Hf<sub>6</sub>AuAl<sub>2</sub> (space group P-62m); r2SCAN meta-GGA; Hf 5d orbital occupancy per atom: 3.1; mean energy of the filled hafnium 5d states measured from the Fermi level: -1.67 eV; Au 5d orbital occupancy per atom: 9.3; mean energy of the filled gold 5d states measured from the Fermi level: -6.08 eV; Al 3p orbital occupancy per atom: 2.4; mean energy of the filled aluminum 3p states measured from the Fermi level: -2.39 eV
K2ThI2Br4 (space group I4/mmm, No. 139); r2SCAN+rVV10; K 3p orbital occupancy per atom: 6.0; occupied K 3p band center relative to the valence band maximum: -12.99 eV; Th 6d orbital occupancy per atom: 2.3; Th 5f orbital occupancy per atom: 0.7; occupied Th 5f band center relative to the valence band maximum: -0.82 eV; I 5p orbital occupancy per atom: 5.4
SrAcNpN4 (space group I4mm); r2SCAN meta-GGA; Ac 6d orbital occupancy per atom: 1.3; occupied Ac 6d band center relative to the valence band maximum: -2.57 eV; Ac 5f orbital occupancy per atom: 0.4; occupied Ac 5f band center relative to the valence band maximum: -2.10 eV; Np 6d orbital occupancy per atom: 2.0; occupied Np 6d band center relative to the valence band maximum: -3.41 eV
CaNb<sub>2</sub>O<sub>4</sub> (space group Pbcm); r2SCAN meta-GGA; Nb 4d orbital occupancy per atom: 3.3; occupied Nb 4d band center relative to the valence band maximum: -3.82 eV; O 2p orbital occupancy per atom: 5.0; occupied O 2p band center relative to the valence band maximum: -5.64 eV
MgZnTeSe (space group R3m); r2SCAN+rVV10; Zn 3d orbital occupancy per atom: 10; occupied Zn 3d band center relative to the valence band maximum: -6.62 eV; Te 5s orbital occupancy per atom: 1.9; occupied Te 5s band center relative to the valence band maximum: -10.83 eV; Te 5p orbital occupancy per atom: 5.1; occupied Te 5p band center relative to the valence band maximum: -2.10 eV
SrNiPdAs<sub>2</sub> (space group P4/nmm); r2SCAN meta-GGA; As 4p orbital occupancy per atom: 3.9; mean energy of the filled arsenic 4p states measured from the Fermi level: -3.74 eV
SrMnGe<sub>2</sub> (space group P2<sub>1</sub>/m); r2SCAN meta-GGA; Mn 3d orbital occupancy per atom: 5.6; mean energy of the filled manganese 3d states measured from the Fermi level: -3.27 eV; Ge 4s orbital occupancy per atom: 1.6; mean energy of the filled germanium 4s states measured from the Fermi level: -8.74 eV; Ge 4p orbital occupancy per atom: 3.4; mean energy of the filled germanium 4p states measured from the Fermi level: -2.74 eV
CoTiTe<sub>2</sub> (space group Cmce); r2SCAN+rVV10; Co 3d orbital occupancy per atom: 7.9; mean energy of the filled cobalt 3d states measured from the Fermi level: -2.26 eV; Ti 3d orbital occupancy per atom: 3.0; mean energy of the filled titanium 3d states measured from the Fermi level: -2.17 eV; Te 5s orbital occupancy per atom: 1.8; mean energy of the filled tellurium 5s states measured from the Fermi level: -11.80 eV
TlHfSe<sub>2</sub>F (space group P2<sub>1</sub>/m); r2SCAN+rVV10; Tl 6s orbital occupancy per atom: 1.9; occupied Tl 6s band center relative to the valence band maximum: -4.08 eV; Tl 6p orbital occupancy per atom: 0.6; occupied Tl 6p band center relative to the valence band maximum: -3.08 eV; Hf 5d orbital occupancy per atom: 2.1; occupied Hf 5d band center relative to the valence band maximum: -3.07 eV
La<sub>2</sub>PtCuAu (space group P2<sub>1</sub>/m); r2SCAN meta-GGA; La 5d orbital occupancy per atom: 2.2; mean energy of the filled lanthanum 5d states measured from the Fermi level: -2.56 eV; La 4f orbital occupancy per atom: 0.2; mean energy of the filled lanthanum 4f states measured from the Fermi level: -2.43 eV; Pt 5d orbital occupancy per atom: 8.9; mean energy of the filled platinum 5d states measured from the Fermi level: -3.59 eV
Co<sub>2</sub>RuGa<sub>4</sub> (space group I4/mmm); r2SCAN meta-GGA; Co 3d orbital occupancy per atom: 8.0; mean energy of the filled cobalt 3d states measured from the Fermi level: -1.61 eV; Ru 4d orbital occupancy per atom: 7.5; mean energy of the filled ruthenium 4d states measured from the Fermi level: -2.95 eV; Ga 4s orbital occupancy per atom: 1.0; mean energy of the filled gallium 4s states measured from the Fermi level: -7.50 eV
SrGa2Sn (space group Pnma); r2SCAN meta-GGA; Sn 5p orbital occupancy per atom: 2.7; mean energy of the filled tin 5p states measured from the Fermi level: -3.21 eV